Simulation summary

crystal & theory & remark & result \\
\hline
dissociation of adsorbed CH3F into adsorbed CH3 and an adsorbed F atom on Si-terminated MnP-type RhSi(011) (axes b < a < c) & harmonic transition-state theory on optB88-vdW//rev-vdW-DF2 & the same calculation in rev-vdW-DF2 missed its lab check on barriers; a structure isn't fully relaxed & log10 of the forward rate constant in s⁻¹ (200 °C) 8.5; log10 of the forward rate constant in s⁻¹ (300 °C) 9.2; log10 of the forward rate constant in s⁻¹ (400 °C) 9.7; log10 of the backward rate constant in s⁻¹ (300 °C, per site at unit coverages) -13.3; log10 of the reaction probability per collision from the gas (300 °C) -2.6 \\
gas-phase dissociative ionization e⁻ + ZnH(SiMe3) → Zn(SiMe3)⁺ + H + 2 e⁻ & ωB97M-V//ωB97X-D3(BJ) & not checked against measurements & thermochemical threshold energy at 0 K 9.10 eV \\